Compound  Symmetry  Method  Result
TlAg2TcCl8  P-1  r²SCAN+rVV10  minimum Tc–Cl interatomic distance 2.35 Å; minimum Ag–Cl interatomic distance 2.52 Å; minimum Tl–Cl interatomic distance 2.73 Å
Fr2AgInF6  Fm-3m  r2SCAN  minimum In–F interatomic distance 2.09 Å; minimum Ag–F interatomic distance 2.48 Å; minimum Fr–F interatomic distance 3.24 Å
PdVS2  P-6m2  r2SCAN  minimum Pd–S interatomic distance 2.29 Å; minimum V–S interatomic distance 2.32 Å
Rb2MgHf2Se6  C2/m  r²SCAN+rVV10  minimum Hf–Se interatomic distance 2.67 Å; minimum Mg–Se interatomic distance 2.74 Å; minimum Rb–Se interatomic distance 3.37 Å